* Zr3Ru3Ge2Si (space group P-62m, no. 189): r²SCAN formation energy per atom -0.94 eV atom⁻¹